Simulation summary

CuHg2BS4 (I-4) by GW (G0W0@r2SCAN) → quasiparticle renormalization factor Z at the VBM 0.68, quasiparticle renormalization factor Z at the CBM 0.74